First-principles data

[RPBE] Ir/Pd/Au(111) (ε = −2%, T = 50 °C, p = 100 Pa): O + H reaction barrier = 1.38 eV, activation energy for OH + H = 0.88 eV